NbHSe2 (P63/mmc) by PBE → density 5.31 g/cm³, cohesive energy 4.40 eV/atom
CuNa<sub>2</sub>P<sub>4</sub>O<sub>12</sub> (#15) by r²SCAN → calculated band gap 1.9 eV
pyrargyrite silver thioantimonite (#161) by r2SCAN+rVV10 → density 6.26 g/cm³, energy above competing phases 121 meV/atom, cohesive energy 3.17 eV/atom; vs measured: density 5.83 g/cm³ (pyrargyrite, single crystal)
BeLiBO<sub>3</sub> (#2) by HSE06 → calculated band gap 8.2 eV
Re<sub>5</sub>Lu<sub>3</sub>Si (#12) by r²SCAN → density 15.60 g/cm³, energy above competing phases 23 meV/atom, cohesive energy 6.57 eV/atom, states at Fermi level 0.67 per eV per atom
FeNiLiO<sub>3</sub> (#44) by r2SCAN linear response → Curie-Weiss temperature by linear response -303 K
MnO (manganese monoxide) (#59) by r2SCAN+U → net magnetic moment 0.0 μB/atom
Ta3B2C2 (Immm) by PBE → calculated band gap 0.0 eV
CsMgP (P4/nmm) by DD-r2SCANH with spin-orbit coupling → calculated band gap 2.4 eV
BaFeO<sub>3</sub>H (#46) by r2SCAN+rVV10 → net magnetic moment 0.0 μB/atom
Mn2NI (R-3m) by r²SCAN → volume 17 Å³/atom
Tl<sub>8</sub>K<sub>2</sub>Se<sub>5</sub> (#1) by HSE06 → calculated least direct gap 0.73 eV